compound; symmetry; case; observed; theory; remark; result
NbZn2; Fd-3m; -; -; PET-MAD-S 1.6 (machine-learned potential); without LO-TO splitting; top zone-centre optical mode 321 cm-1
MgSiN₂; P6̄m2; -; -; DFT-PBE; -; atomic volume 13.5 Å³ per atom
Y₂O₃; R3̄c; +1.5% (0001) biaxial strain; unstrained Y2O3 (Ia-3): band gap 5.6 eV (approximate); GW (G0W0 from PBEsol); -; computed minimum vertical band gap 5.715 eV
cristobalite-type GeO₂; P4₁2₁2; -; -; DFT (LDA); -; directional harmonic mean hole mass ⟨1/mh*⟩⁻¹ 2.303 m_e
BaSi₆N₈; Imm2; +1% (100) biaxial strain; -; DFT-r2SCAN; -; electron effective mass m* 1.04 m_e
CaAl₂HfO₆; P4/mmm; -; -; LAK; -; computed VBM–CBM gap 2.70 eV
MgGeO₂; C2/m; at 3 gigapascals; -; rev-vdW-DF2; -; computed minimum vertical band gap 2.724 eV
AlB2-type TiB2; P6/mmm; -; -; LAK; -; density of electronic states g(E) within roughly 0.2 eV on either side of the Fermi level 0.140 states/eV per atom
W₃HfS₈; P6̄m2; -1% (0001) biaxial strain; -; PBE+D3(BJ); -; computed VBM–CBM gap 0.00 eV
cubic BaTiO3; Pm-3m; -0.8% biaxial strain in the (001) plane; -; MACE-MPA-0 (machine-learned potential); -; "ΔE vs. the undeformed cell 1.654 meV atom⁻¹; avg. in-plane stress (+ = tension) -2.568 GPa"
PbGe; F4̄3m; at 4 gigapascals; -; DFT (LDA); -; density of states at the Fermi level 0.129 states/eV per atom
AlGaAs₂; F4̄3m; -; -; HSE03; -; computed VBM–CBM gap 1.56 eV
SbVSe₄; -; two-dimensional crystal, uniaxial strain of -0.8% in the sheet plane, transverse to the shortest primitive vector; -; DFT (LDA); -; electron work function 5.33 eV
SnO₂; P6₃22; -; SnO2 (P42/mnm): band gap 3.6 eV (n-type); DFT-PBEsol; -; computed minimum vertical band gap 1.963 eV
SnZnS2; Cm; -; -; r2SCAN+rVV10; doubtful: it includes the strain energy of another functional's geometry; E_f -0.61 eV atom⁻¹
defect chalcopyrite CdGa2S4; I-4; -; -; MACE-MPA-0 (machine-learned potential); -; "G_VRH 22.56 GPa; Young's modulus (Voigt–Reuss–Hill average) 56.85 GPa; elastic constant C11 60.83 GPa; elastic constant C12 24.62 GPa; elastic constant C13 32.45 GPa; elastic constant C33 55.05 GPa"
Sb6TeSe5; P3m1; on the lattice of Bi6TeSe5; -; optB88-vdW; doubtful: the gap is so narrow that the bands may be crossed or inverted; computed minimum vertical band gap 0.193 eV
YScAlN₃; P3m1; -; -; r2SCAN+D3(BJ); -; low-frequency dielectric constant 37.2
Hf₄SnGeSi₂O₁₆; P4̄m2; -0.75% (001) biaxial strain; -; DFT-PBE; -; atomic volume 11.7 Å³ per atom
KNaTa2O6; P4/mmm; -; -; DFT-r2SCAN; doubtful; electron effective mass m* 0.42 m_e
SnSSe; -; sheet, +1.5% biaxial strain in its plane; -; HSE06@PBE; -; computed VBM–CBM gap 1.71 eV
Zn₂SnGeO₆; C2/m; uniaxial [001] strain of +1%; -; DFT-r2SCAN; -; "cell length a 11.54 Å; lattice parameter b 3.098 Å; lattice parameter c 6.653 Å; density 6.038 g cm⁻³; average nearest-neighbor distance 1.914 Å; shortest center-to-vertex distance in the Ge coordination polyhedron 1.842 Å"
TiGeO4; Cmmm; -0.8% biaxial strain in the (001) plane; -; B3LYP; -; computed minimum vertical band gap 3.085 eV
GaIn₂BSb₄; Pm; -; -; DFT-r2SCAN; -; atomic volume 29.0 Å³ per atom